Calculated properties

Compound & System & Theory & Remark & Result \\
\hline
gas-phase reaction BMe2(NEt2) → BHMe2 + EtN=CHMe & - & ωB97M(2)//PBE0-D3(BJ) & not checked against measurements & ΔH^‡(298 K), single step 232.2 kJ/mol \\
gas-phase reaction MoOF3 + NH3 → MoOF2(NH2) + HF & - & CCSD(T)//PBE0-D3(BJ) & not checked against measurements; the saddle lies below the separated products; the barrier from the reactants' complex may be much higher & one-step barrier height in enthalpy at 298 K with respect to the free reactants 8.9 kJ/mol \\
gas-phase reaction GaH2(OEt) → GaH2(OH) + C2H4 & - & ωB97M-V//PBE0-D3(BJ) & not checked against measurements & ΔH^‡(298 K), single step 261.2 kJ/mol; Gibbs activation energy of the one-step reaction at 298 K and 1 bar 261 kJ/mol; Gibbs activation energy of the one-step reaction at 500 K and 1 bar 261 kJ/mol; Gibbs activation energy of the one-step reaction at 700 K and 1 bar 260 kJ/mol \\
silyl-transfer reaction NbI5 + SiH4 → Nb(SiH3)I4 + HI in the gas phase & - & ωB97M-V//ωB97X-D3(BJ) & not checked against measurements & enthalpic barrier at 298 K from infinitely separated reactants along the singlet reaction path 84.1 kJ/mol \\
the gas-phase addition WO2Cl2 + SiH2Cl2 → WO(SiH2ClO)Cl3 & - & PW6B95-D3(BJ)//ωB97X-D3(BJ) & not checked against measurements & enthalpic barrier at 298 K from infinitely separated reactants along the singlet reaction path 36.2 kJ/mol \\
gas-phase reaction Hf(CH3)2Cp2 + cyclo[CH2SiH2CH2SiH2] → Hf(CH2SiH2CH2SiH2CH3)(CH3)Cp2 & second reactant: a molecular model of a carbosilane ring of two Si; surface modeled: a low-k organosilicate & PBE0-D3(BJ)//ωB97X-D3(BJ) & not checked against measurements; another of the model's groups binds in the highest saddle, which may lie too low & enthalpic barrier at 298 K from infinitely separated reactants along the singlet reaction path 143.5 kJ/mol \\
gas-phase protolysis Cu(acac)2 + HCl → Cu(acac)Cl + Hacac & Hacac: acetylacetone (enol), acac: acetylacetonate & r2SCAN-D4//ωB97X-D3(BJ) & the same calculation in ωB97M-V missed its lab check on activation energies & activation enthalpy at 298 K relative to the separated reactants on the doublet surface 25.2 kJ/mol \\
gas-phase reaction SiH3(NiPr2) → SiH4 + iPrN=CMe2 & - & ωB97M(2)//PBE0-D3(BJ) & not checked against measurements & ΔH^‡(298 K), single step 296.2 kJ/mol \\
gas-phase reaction B(iBu)Cl2 → BHCl2 + Me2C=CH2 & - & ωB97M-V//PBE0-D3(BJ) & this method missed its lab check & ΔH^‡(298 K), single step 134.9 kJ/mol; Gibbs activation energy of the one-step reaction at 298 K and 1 bar 141 kJ/mol; Gibbs activation energy of the one-step reaction at 500 K and 1 bar 143 kJ/mol; Gibbs activation energy of the one-step reaction at 700 K and 1 bar 146 kJ/mol \\
the gas-phase protolysis Zn(CH3)2 + N2H4 → Zn(NH2NH)(CH3) + CH4 & - & PBE0-D3(BJ)//ωB97X-D3(BJ) & the same calculation in ωB97M-V missed its lab check on activation energies & enthalpic barrier at 298 K from infinitely separated reactants along the singlet reaction path 93.2 kJ/mol \\
gas-phase reaction cyclo[C(CH3)(SiCl3)CHCHCHCH] → cyclo[C(CH2)CHCHCHCH] + SiHCl3 & - & rev-vdW-DF2//PBE0-D3(BJ) & the same calculation in ωB97M-V missed its lab check on main-group barriers & ΔH‡_298 (single step) 298.4 kJ/mol \\
gas-phase addition pathway from MoOCl4 + HCl to Mo(OH)Cl5 & - & ωB97M-V//ωB97X-D3(BJ) & not checked against measurements & enthalpic barrier at 298 K from infinitely separated reactants along the singlet reaction path 119.2 kJ/mol \\